Simulation summary

We ran r²SCAN+D3(BJ) on a K_Sr center in SrCa2ZnN (Pmmm) (substituted fraction x = 1/6) and found that its density of states within about 0.4 eV of the Fermi level is 0.642 states/eV per atom. We ran DFT-LDA on Sn substituting for In in Pd4In3 (R-3) (1 in 12) (remark: doubtful: it includes the strain energy of another functional's geometry) and found that its substitution energy is 0.02 eV. When ZnAg5Nb2S8 (P1) (closely spaced impurity pair) is calculated with r²SCAN, the shortest distance between the two Zn atoms is 4.107 Å. When Cl substituting for O (site 2 of 3) in BaCaHf2O6 (Imm2) (1 in 18) is calculated with BEEF-vdW (remark: doubtful: it includes the strain energy of another functional's geometry), the substitution energy is 4.99 eV. When a neutral Si_i center in Pt2PdSi4 (R-3m) (vs. pure elements, 28 atoms/cell) is calculated with HSE (remark: doubtful: it includes the strain energy of another functional's geometry), the formation energy is 0.84 eV. When the (001) surface of TiCuSb (I4/mmm) (13.4 Å film) is calculated with r²SCAN+SOC, the density of states within about 0.2 eV of the Fermi level is 0.666 states/eV per atom. When the (101) surface of Co3Ni2Al5 (P4/mmm) (t_film = 11.1 Å) is calculated with r²SCAN, the work function is 4.19 eV. We ran r²SCAN on Rb2Hg3Sn2S8 (P-1) and found that its volume is 29.4 Å³/atom. We ran r²SCAN on a Si_As center in Tl2BiAsTe4 (P2/m) (substituted fraction x = 1/4) and found that its lattice constant a is 7.639 Å, its lattice constant b is 4.388 Å, its lattice constant c is 8.317 Å, its mean distance from the doped site to its 6 nearest neighbours is 2.903 Å and its change in volume per atom is -0.851 %. We ran GGA-PBEsol on a neutral V_Pd center (next to 12 Pd) in RhPd7 (Fm-3m) (in the rhodium-rich limit, using a cell of 32 atoms) and found that its formation energy is 1.35 eV. When a Gd_In center in hexagonal InGaO3 (substituted fraction x = 1/6) is calculated with DD-PBE0, the theoretical widest gap near the Fermi level is 4.064 eV, the theoretical gap between filled and empty levels is 4.064 eV, the net spin moment of the cell is 7 μB and the largest spin moment on one atom is 6.928 μB. Experiment gives undoped InGaO3 (β-Ga2O3 type, C2/m) a band gap of 3.3 eV (approximate). We ran r²SCAN on a Ge_W center in orthorhombic tungsten diphosphide (substituted fraction x = 1/12) and found that its lattice constant a is 3.222 Å, its lattice constant b is 11.23 Å, its lattice constant c is 4.992 Å, its mean distance from the doped site to its 7 nearest neighbours is 2.628 Å and its change in volume per atom is 1.732 %. We ran HSE on the (100) surface of ThTlTe2Br (P2_1/m) (t_film = 9.1 Å) and found that its ionization potential is 6.19 eV. We ran r²SCAN-L on Y3PtAl3Ge2 (P-62m) (remark: doubtful: it includes the strain energy of another functional's geometry) and found that its formation energy is -0.92 eV/atom. When Ti substituting for Sc in ScMnRh2 (P4/mmm) (1 in 8) is calculated with GGA-PBEsol, the density of states within about 0.4 eV of the Fermi level is 0.499 states/eV per atom, the spin polarisation near the Fermi level is 42.94 %, the net spin moment of the cell is 34.76 μB and the largest spin moment on one atom is 3.708 μB. When In substituting for Sn (next to 1 Ge and 3 Sn) in Sn2GeSi (P63mc) (1 in 16) is calculated with r²SCAN, the lattice constant a is 4.236 Å, the lattice constant c is 14.35 Å, the mean distance from the doped site to its 4 nearest neighbours is 2.694 Å and the change in volume per atom is -0.418 %. When the (001) surface of Zr2O (Pnnm) (9.6 Å film) is calculated with r²SCAN, the mean distance to the nearest neighbour is 2.213 Å, the distance between the film's outermost nuclei is 7.767 Å and the shortest distance between two atoms is 2.143 Å. We ran HSE06+D3(BJ) on an Au_Bi center (site 2 of 3) in BiTe (bismuth monotelluride) (P-3m1) (substituted fraction x = 1/18) and found that its theoretical widest gap near the Fermi level is 0.281 eV and its theoretical gap between filled and empty levels is 0.000 eV. We ran r²SCAN on the (100) surface of SrInP (Pnma) (t_film = 7.4 Å) and found that its work function is 3.68 eV. When Y2Mo2O7 (Fd-3m) is calculated with r²SCAN, the density of states within about 0.4 eV of the Fermi level is 0.222 states/eV per atom, the spin polarisation near the Fermi level is 99.97 % and the largest spin moment on one atom is 1.324 μB. When ScAlN2 (P-4m2) is calculated with DFT-LDA, the elastic Debye temperature is 611.2 K. We ran GGA-PBEsol on the (11-20) surface of TlGeSbBr6 (P312) (t_film = 7.1 Å) and found that its electron affinity is 3.85 eV. We ran revPBE0 on Pb4CdSTe4 (C2/m) (remark: doubtful: the k-points may have missed a band edge, or a crossing of bands) and found that its theoretical widest gap near the Fermi level is 1.541 eV and its theoretical gap between filled and empty levels is 1.541 eV. We ran vdW-DF-cx on a (110) film of RuPtP (about 8 Å thick, with Au for the outermost Pt) and found that its work function is 4.88 eV. When Hf2PdSb3 (P-4m2) is calculated with r²SCAN, the lattice constant a is 3.938 Å and the lattice constant c is 8.559 Å. When a Cd_Ge center in NbGe2 (niobium digermanide) (P3_212) (substituted fraction x = 1/18) is calculated with HSE, the density of states within about 0.4 eV of the Fermi level is 0.276 states/eV per atom. We ran rVV10 on Zr2Sn3S7Se3 (Cm) and found that its formation energy is -0.88 eV/atom. We ran r²SCAN+rVV10 on the (110) surface of OsAl (Pm-3m) (10.6 Å film) and found that its work function is 5.02 eV. We ran HSEsol on SnGe6Si9 (Pm) and found that its theoretical widest gap near the Fermi level is 0.454 eV and its theoretical gap between filled and empty levels is 0.454 eV. When a neutral B_i center in Ag7Al (P-1) (in the silver-rich limit, using a cell of 24 atoms) is calculated with HSE (remark: doubtful: it includes the strain energy of another functional's geometry), the formation energy is 2.43 eV. When the (100) surface of Nb6VPd (I4/mmm) (6.9 Å film) is calculated with optB88-vdW (remark: doubtful: it includes the strain energy of another functional's geometry), the surface energy is 2.26 J/m2. When the (010) surface of NiCu5Al6 (Cmmm) (t_film = 12.3 Å) is calculated with v2-sregTM, the theoretical band gap is 0.00 eV.